Calculated properties

Calculations on YNi$_{2}$Ga$_{2}$ (I4/mmm) with DFT (r2SCAN) yield a formation energy of -0.6 eV per atom.